Formula, System, Functional, Remark, Adsorption energy (negative if bound) [eV]
Ni(acac)2 adsorbed on α-cristobalite SiO2(101) with 4.9 single silanols per nm², "coverage 0.61 per nm², intact", ωB97M-V//r²SCAN+rVV10, the same calculation in r2SCAN+rVV10 missed its lab check, -1.48